First-principles data

Calculations on Au replacing Pt (next to 8 Nb and 4 Pt) in monoclinic Nb₂Pt₃ (space group C2/m) (substitution level 1/21) with HSE yield an energy of substitution of 1.21 eV.
With GGA-PBEsol, we obtain for a neutral Si vacancy defect in monoclinic CoAlSi (space group P2₁/m) (relative to the pure elements, supercell of 36 atoms) a formation enthalpy of 2.54 eV.
With HSE06+D3, we obtain for a freestanding sheet of rhombohedral Li₂HfCl₆ (space group R3̄) (layer count 2) a calculated energy gap of 5.69 eV.
Calculations on monoclinic ordered Ta₀.₅Nb₂.₅B₄ (space group C2) with r2SCAN+rVV10 yield a N(E) within ~0.4 eV of E_F of 0.281 states/eV per atom.
Calculations on trigonal BaGeOsO₆ (space group P312) with MACE-MPA-0 (machine-learned potential) yield a bulk modulus of 85 GPa.
Calculations on a freestanding sheet of ordered NbPtSe₀.₅S₁.₅Te₂ with rSCAN (remark: doubtful) yield an electron work function of 4.64 eV.
Calculations on triclinic Zr₂TiSnS₂Se₆ (space group P1) with DFT-LDA yield a N(E) within ~0.4 eV of E_F of 0.241 states/eV per atom.
With HSE, we obtain for a neutral V-on-Pd antisite in VPt2Pd (space group P4/mmm) (32-atom cell) a N(E) within ~0.4 eV of E_F of 0.399 states/eV per atom, a spin polarization near E_F of 25.32 %, a M_tot per cell of 16.49 Bohr magnetons and a highest spin moment of any atom of 1.947 Bohr magnetons.
With HSE, we obtain for a neutral Tl vacancy (6-fold site) in Tl5Te2Br (space group I4/mcm) (32-atom cell) a calculated maximum gap around the Fermi energy of 0.680 eV and a calculated electronic gap between occupied and empty levels of 0.000 eV.
Calculations on tetragonal LaCo₂As₂(101) surface (space group I4/mmm) (d_slab = 11.2 Å) with GGA-PBEsol yield a surface energy per unit area of 1.21 J m⁻².
Calculations on Sb replacing Ge (site 5 of 5) in trigonal ordered Sn₀.₃₁₂₅Ge₀.₃₁₂₅Si₀.₃₇₅ (space group P3m1) (substitution level 1/15) with DFT-LDA (remark: doubtful) yield a M_tot per cell of 0.000 Bohr magnetons and a highest spin moment of any atom of 0.000 Bohr magnetons.
Calculations on Co replacing Pd (next to 4 Pd and 8 V) in tetragonal V₂Pd₃ (space group I4/mmm) (substitution level 1/15) with HSEsol yield a N(E) within ~0.4 eV of E_F of 0.625 states/eV per atom.
With r²SCAN, we obtain for a neutral Ir vacancy defect (site 3 of 3) in tetragonal La₂Ir₄GaAs₃ (space group P4̄m2) (relative to the pure elements, supercell of 30 atoms) a formation enthalpy of 0.89 eV.
With r²SCAN, we obtain for trigonal PdNi₂InSb(112̄0) surface (space group P3m1) (d_slab = 6.3 Å) a N(E) within ~0.2 eV of E_F of 0.636 states/eV per atom.
With HSE, we obtain for Si replacing Al (site 4 of 6) in trigonal ordered Sc₀.₂₅Al₀.₇₅N (space group P3m1) (substitution level 1/18) (remark: doubtful: it includes the strain energy of another functional's geometry) an energy of substitution of 2.08 eV.
Calculations on Bi replacing Ge (site 1 of 2) in hexagonal Pd₂Ge (space group P6̄2m) (Bi doping level: 16.7%) with rev-vdW-DF2 yield a N(E) within ~0.4 eV of E_F of 0.216 states/eV per atom.
With HSE, we obtain for orthorhombic Ba₄Cu₄Co₂O₄SeS₃ (space group Amm2) (remark: doubtful: it includes the strain energy of another functional's geometry) a ΔE_f of -1.52 eV atom⁻¹.
With EAM (force field), we obtain for monoclinic Pd₂Ag₅ (space group C2/c) a lowest zone-center optical phonon frequency (negative if imaginary) of 67.87 cm-1.
Calculations on Zr replacing In in beta-InSe (substitution level 1/16) with HSE06+D3(BJ) yield a calculated electronic gap between occupied and empty levels of 0.000 eV.
Calculations on trigonal SrRh₂O₆ (space group P3̄1m) with MS-B86bl yield a N(E) within ~0.4 eV of E_F of 0.673 states/eV per atom, a spin polarization near E_F of -0.33 % and a highest spin moment of any atom of 0.251 Bohr magnetons.
With HSE03, we obtain for a neutral Hf vacancy defect (site 4 of 4) in triclinic ordered Hf₀.₈₇₅Zr₀.₁₂₅N (space group P1̄) (32-site supercell) a N(E) within ~0.4 eV of E_F of 0.220 states/eV per atom.
Calculations on orthorhombic Ca₂Ir₂Ga (space group Immm) with vdW-DF-C09 yield a N(E) within ~0.4 eV of E_F of 0.492 states/eV per atom.
Calculations on the (10-10) surface of La2Sc (space group R32) (7.1 Å film) with DFT-LDA (remark: doubtful: it includes the strain energy of another functional's geometry) yield a surface energy per unit area of 1.00 J m⁻².
Calculations on a neutral Ga interstitial in CaTi2Ga4 (space group I4/mmm) (28-atom cell) with GGA-PBEsol yield a N(E) within ~0.4 eV of E_F of 0.659 states/eV per atom.
With GGA-PBEsol, we obtain for tetragonal Cd₂PbGeP₄ (space group I4̄) a ΔE_f of 0.00 eV atom⁻¹.
With HISS, we obtain for orthorhombic BeGeN₂(100) surface (space group Pna2₁) (d_slab = 5.1 Å) an electron affinity of 2.75 eV.
With SevenNet-0 (machine-learned potential), we obtain for CaAgCu3Ni (space group Cm) a mean atomic volume of 15.0 Å³/atom.
With HSE06+D3(BJ), we obtain for triclinic VSnSe₄ (space group P1̄) a mean atomic volume of 21.6 Å³/atom.
Calculations on trigonal Ti₂NbRu₆Al₃(101̄0) surface (space group P3̄m1) (d_slab = 11.1 Å) with GGA-PBEsol yield a N(E) within ~0.2 eV of E_F of 0.481 states/eV per atom.
With GGA-PBEsol, we obtain for CuCd2InS4 (space group I-42m) a mean atomic volume of 22.6 Å³/atom.
With r²SCAN, we obtain for trigonal InGaTe(112̄0) surface (space group P3m1) (d_slab = 10.4 Å) a surface energy per unit area of 0.30 J m⁻².
Calculations on tetragonal PdAl₄Si (space group I4₁/amd) with GGA-PBEsol (remark: without LO-TO splitting) yield a highest phonon wavenumber at q = 0 (without LO–TO splitting) of 362 cm-1.